DFT results

r2SCAN+rVV10 predicts that willemite-II Si3N4 (+3% (001) biaxial strain) has an energy relative to the unstrained cell of 21.48 meV/atom and a mean in-plane stress, positive in tension of 12.08 GPa.
MACE-MPA-0 (machine-learned potential) gives Hf4CoCu (C2/m, #12) (uniaxial [010] strain of +1.5%, laterally clamped) an energy relative to the unstrained cell of 2.557 meV/atom and a uniaxial stress, positive in tension of 2.972 GPa.
AM05 gives Sr2HfSnO6 (C2/m, #12) (+1% (001) biaxial strain) an energy relative to the unstrained cell of 2.173 meV/atom and a mean in-plane stress, positive in tension of 2.800 GPa.
GFN1-xTB (tight binding) predicts that rock-salt TiN (Fm-3m) (+1% biaxial strain in the (110) plane) has an energy relative to the unstrained cell of 2.431 meV/atom and a mean in-plane stress, positive in tension of 3.851 GPa.
DFT (r2SCAN) predicts that Ta2NbN3 (R32, #155) (-0.8% (10-10) biaxial strain) has an energy relative to the unstrained cell of 3.535 meV/atom and a mean in-plane stress, positive in tension of -6.686 GPa.
PET-OMAD-S+D3(BJ) (machine-learned potential) gives Li4AlGa3O8 (P1, #1) (-2.4% (001) biaxial strain) an energy relative to the unstrained cell of 5.842 meV/atom and a mean in-plane stress, positive in tension of -3.590 GPa.
PET-OMAD-S (machine-learned potential) predicts that Zn3InAlO6 (R3m, #160) (-3% (0001) biaxial strain) has an energy relative to the unstrained cell of 18.16 meV/atom and a mean in-plane stress, positive in tension of -8.807 GPa.
PET-OMat-S (machine-learned potential) gives PtPdGeSi (Pm, #6) (+0.8% uniaxial deformation along [100]) an energy relative to the unstrained cell of 0.337 meV/atom and a uniaxial stress, positive in tension of 0.791 GPa.